According to r2SCAN+rVV10, RbPaSe2S [P4/mmm] has an effective mass of holes in the a–b plane of 0.32 mₑ and a hole effective mass along c of 23 mₑ. At the r²SCAN level, Y2Mo3O12 [C2/c] shows a m_h at 3° to [001] of 4.2 mₑ, a hole mass along the b-axis of 6.0 mₑ and a hole effective mass at 3° from the a* axis of 7.8 mₑ. At the r2SCAN+rVV10 level, C₆H₁₆Br₄N₂Pb [P2₁/c, no. 14] shows a hole effective mass along c of 0.42 mₑ and a hole mass along the b-axis of 0.44 mₑ. According to r2SCAN+U, Ba2NiF6 [Cmce] has a hole effective mass along c of 19 mₑ and a hole mass along the b-axis of 20 mₑ.